DFT results

[HSE] bixbyite indium oxide (space group Ia-3, cubic), Cd-for-In substitution (Cd_In), charge 0, spin 1/2, on the In site with 6 O at a mean 2.19 Å, about C2 symmetry, nucleus: In with 6 O at 2.13 to 2.24 Å, 2.24 Å from the atom with the most spin, mean of 2 alike (remark: the sign means little, as η is near 1): ¹¹⁵In nuclear quadrupole coupling constant = 98.9 MHz, asymmetry parameter η = 0.98